Simulation summary

GaRhSc₄Zn₂ in #166 / r²SCAN / average atomic basin volume of scandium from Bader analysis: 11.6 Å3 / average atomic basin volume of rhodium from Bader analysis: 28.1 Å3 / average atomic basin volume of zinc from Bader analysis: 21.6 Å3 / average atomic basin volume of gallium from Bader analysis: 26.1 Å3
F₇LaSi in #14 / r²SCAN / average atomic basin volume of lanthanum from Bader analysis: 17.6 Å3 / average atomic basin volume of silicon from Bader analysis: 2.3 Å3 / average atomic basin volume of fluorine from Bader analysis: 14.1 Å3
Li3Mn4PaO12 in Im-3 / r²SCAN+U / average atomic basin volume of lithium from Bader analysis: 3.2 Å3 / average atomic basin volume of manganese from Bader analysis: 6.6 Å3 / average atomic basin volume of protactinium from Bader analysis: 13.7 Å3 / average atomic basin volume of oxygen from Bader analysis: 11.5 Å3
Cu₂La₂Zn₃ in #12 / r²SCAN / average atomic basin volume of lanthanum from Bader analysis: 24.1 Å3 / average atomic basin volume of copper from Bader analysis: 17.4 Å3 / average atomic basin volume of zinc from Bader analysis: 18.5 Å3
CLa₂Ru₂Si₂ in #12 / r²SCAN / average atomic basin volume of lanthanum from Bader analysis: 21.8 Å3 / average atomic basin volume of ruthenium from Bader analysis: 19.9 Å3 / average atomic basin volume of silicon from Bader analysis: 19.3 Å3 / average atomic basin volume of carbon from Bader analysis: 12.6 Å3
O₂₄Rb₄Te₃V₆ in #167 / r²SCAN / average atomic basin volume of rubidium from Bader analysis: 26.8 Å3 / average atomic basin volume of vanadium from Bader analysis: 7.7 Å3 / average atomic basin volume of tellurium from Bader analysis: 13.3 Å3 / average atomic basin volume of oxygen from Bader analysis: 17.1 Å3
La₃RhSn in #62 / r²SCAN / average atomic basin volume of lanthanum from Bader analysis: 26.1 Å3 / average atomic basin volume of rhodium from Bader analysis: 31.9 Å3 / average atomic basin volume of tin from Bader analysis: 43.4 Å3
CrVW₆ in #65 / r²SCAN / average atomic basin volume of vanadium from Bader analysis: 10.0 Å3 / average atomic basin volume of tungsten from Bader analysis: 16.5 Å3 / average atomic basin volume of chromium from Bader analysis: 11.2 Å3
ClNiO₃Sr₂ in #129 / r²SCAN+U / average atomic basin volume of strontium from Bader analysis: 16.2 Å3 / average atomic basin volume of nickel from Bader analysis: 8.3 Å3 / average atomic basin volume of oxygen from Bader analysis: 13.2 Å3 / average atomic basin volume of chlorine from Bader analysis: 27.5 Å3
BaIrMg₂Zn in #123 / r²SCAN / average atomic basin volume of barium from Bader analysis: 30.9 Å3 / average atomic basin volume of magnesium from Bader analysis: 10.7 Å3 / average atomic basin volume of iridium from Bader analysis: 51.6 Å3 / average atomic basin volume of zinc from Bader analysis: 23.4 Å3
CuFeAlO4 in C2221 / r²SCAN+U / average atomic basin volume of copper from Bader analysis: 8.6 Å3 / average atomic basin volume of iron from Bader analysis: 7.3 Å3 / average atomic basin volume of aluminum from Bader analysis: 3.7 Å3 / average atomic basin volume of oxygen from Bader analysis: 12.7 Å3
Mg2Pd2Zn in Immm / r²SCAN / average atomic basin volume of magnesium from Bader analysis: 6.5 Å3 / average atomic basin volume of palladium from Bader analysis: 27.8 Å3 / average atomic basin volume of zinc from Bader analysis: 16.7 Å3
Be₄CrIr in #216 / r²SCAN / average atomic basin volume of chromium from Bader analysis: 10.2 Å3 / average atomic basin volume of iridium from Bader analysis: 27.9 Å3 / average atomic basin volume of beryllium from Bader analysis: 2.3 Å3
Br₂I₂Na₂Sr in #12 / r²SCAN+rVV10 / average atomic basin volume of sodium from Bader analysis: 10.1 Å3 / average atomic basin volume of strontium from Bader analysis: 20.2 Å3 / average atomic basin volume of iodine from Bader analysis: 55.8 Å3 / average atomic basin volume of bromine from Bader analysis: 44.9 Å3
BaLa₃Mn₄O₁₂ in #229 / r²SCAN+U / average atomic basin volume of barium from Bader analysis: 20.1 Å3 / average atomic basin volume of lanthanum from Bader analysis: 17.6 Å3 / average atomic basin volume of manganese from Bader analysis: 7.0 Å3 / average atomic basin volume of oxygen from Bader analysis: 11.5 Å3
Mg₄O₉Sb₂ in #2 / r²SCAN / average atomic basin volume of magnesium from Bader analysis: 4.7 Å3 / average atomic basin volume of antimony from Bader analysis: 9.2 Å3 / average atomic basin volume of oxygen from Bader analysis: 14.0 Å3
CaCl₆PbZn in #163 / r²SCAN+rVV10 / average atomic basin volume of calcium from Bader analysis: 13.0 Å3 / average atomic basin volume of lead from Bader analysis: 24.4 Å3 / average atomic basin volume of zinc from Bader analysis: 10.3 Å3 / average atomic basin volume of chlorine from Bader analysis: 31.2 Å3
C₁₂H₁₀Cl₂Cu₂N₂ in #14 / r²SCAN+rVV10 / average atomic basin volume of nitrogen from Bader analysis: 12.9 Å3 / average atomic basin volume of hydrogen from Bader analysis: 5.9 Å3 / average atomic basin volume of copper from Bader analysis: 13.7 Å3 / average atomic basin volume of carbon from Bader analysis: 10.0 Å3 / average atomic basin volume of chlorine from Bader analysis: 27.7 Å3
Cl₄FeNa₂ in #55 / r²SCAN+U / average atomic basin volume of sodium from Bader analysis: 9.5 Å3 / average atomic basin volume of iron from Bader analysis: 11.3 Å3 / average atomic basin volume of chlorine from Bader analysis: 30.5 Å3
CoMn₅V₆ in #71 / r²SCAN / average atomic basin volume of vanadium from Bader analysis: 11.0 Å3 / average atomic basin volume of manganese from Bader analysis: 14.5 Å3 / average atomic basin volume of cobalt from Bader analysis: 14.6 Å3
CuF₆LiNa₂ in #14 / r²SCAN / average atomic basin volume of sodium from Bader analysis: 8.0 Å3 / average atomic basin volume of lithium from Bader analysis: 2.9 Å3 / average atomic basin volume of copper from Bader analysis: 6.9 Å3 / average atomic basin volume of fluorine from Bader analysis: 13.6 Å3
Br₆NiPuRb in #163 / r²SCAN+U / average atomic basin volume of rubidium from Bader analysis: 30.1 Å3 / average atomic basin volume of nickel from Bader analysis: 11.5 Å3 / average atomic basin volume of plutonium from Bader analysis: 21.7 Å3 / average atomic basin volume of bromine from Bader analysis: 39.8 Å3
Ag₂AlAu₄Sr₂ in #139 / r²SCAN / average atomic basin volume of strontium from Bader analysis: 18.2 Å3 / average atomic basin volume of silver from Bader analysis: 23.0 Å3 / average atomic basin volume of gold from Bader analysis: 27.9 Å3 / average atomic basin volume of aluminum from Bader analysis: 7.5 Å3
Rb2Nb3O5Cl7 in C2/c / r²SCAN / average atomic basin volume of rubidium from Bader analysis: 29.0 Å3 / average atomic basin volume of niobium from Bader analysis: 10.0 Å3 / average atomic basin volume of oxygen from Bader analysis: 15.4 Å3 / average atomic basin volume of chlorine from Bader analysis: 32.3 Å3